First-principles data

We ran DFT-PBEsol on FeIn2Si (No. 194) and found that its lowest optical phonon at the zone centre (negative if imaginary) is -74.32 cm⁻¹.